DFT results

[r2SCAN+U] NiIn2GeO6 (R3): E_f = -1.76 eV atom⁻¹
[r2SCANh] monoclinic Y2O4 (C2/m): E_f = -3.24 eV atom⁻¹